DFT results

| Formula | Space group | Functional | R(450 nm) [%] | R(550 nm) [%] | R(633 nm) [%] | R(650 nm) [%] |
|---|---|---|---|---|---|---|
| Mg4In15Ga | P4/mmm | r²SCAN | 90 | 91 | 91 | 91 |
| Pr3Si2 | P4/mbm | r²SCAN | 42 | 44 | 47 | 48 |
| RhLiP | P4/nmm | r²SCAN | 46 | 36 | 30 | 29 |
| Bi3Te4 | R-3m | r2SCAN+rVV10 | 77 | 74 | 68 | 67 |
| InCu8Y3 | R3m | r²SCAN | 57 | 54 | 58 | 58 |
| Zn2YGe2 | Cmcm | r²SCAN | 55 | 56 | 55 | 55 |
| Zn5AgZr6 | Immm | r²SCAN | 51 | 55 | 55 | 55 |
| BePt4Pa2Si3 | P-4m2 | r²SCAN | 41 | 54 | 58 | 56 |
| Sr2AuGa | P21/m | r²SCAN | 37 | 47 | 58 | 60 |
| NiEu2H6 | I4/mmm | r²SCAN | 18 | 15 | 12 | 13 |
| Hf6Al7 | R-3m | r²SCAN | 54 | 58 | 61 | 61 |
| Zr2CaN3 | Immm | r²SCAN | 25 | 21 | 19 | 20 |
| Sr3Al2SnSi | Imm2 | r²SCAN | 44 | 45 | 41 | 41 |
| AgCu7 | C2/m | r²SCAN | 58 | 68 | 73 | 75 |
| Pd3Hf2Mg | P4/mmm | r²SCAN | 30 | 49 | 64 | 66 |
| Al2IrCo | P4/mmm | r²SCAN | 44 | 49 | 50 | 49 |
| Ni4ZrSc2Ge2Si2 | Immm | r²SCAN | 44 | 51 | 51 | 51 |
| ordered Sr0.5Ca1.5Ga | Pmc21 | r²SCAN | 56 | 58 | 54 | 54 |
| NbPd12In3 | P4/mmm | r²SCAN | 58 | 66 | 67 | 67 |
| ThY2Si4 | Immm | r²SCAN | 39 | 51 | 56 | 57 |
| ZnIr4La2As3 | P-4m2 | r²SCAN | 47 | 47 | 48 | 49 |
| Zn2Ir3MgY3 | Amm2 | r²SCAN | 57 | 56 | 59 | 60 |
| GaFe4Nb | F-43m | r²SCAN | 54 | 58 | 54 | 55 |
| Sn2Au5Ge2 | C2/m | r²SCAN | 64 | 64 | 65 | 65 |
| Zn5CuCa6 | Cmmm | r²SCAN | 50 | 46 | 49 | 57 |
| Pt2InBi2 | P21/m | r²SCAN | 52 | 59 | 60 | 61 |
| Al2Zr2Y | P4/mbm | r²SCAN | 42 | 44 | 45 | 46 |
| AlZn3 | C2/m | r²SCAN | 77 | 74 | 90 | 91 |
| Nb2Ta5Ti | I4/mmm | r²SCAN | 45 | 39 | 54 | 60 |
| SnAl2Zn2 | I4/mmm | r²SCAN | 83 | 83 | 81 | 81 |
| CaPtAs | I41md | r²SCAN | 40 | 43 | 40 | 40 |
| AlAgZr6 | I4/mmm | r²SCAN | 52 | 55 | 61 | 61 |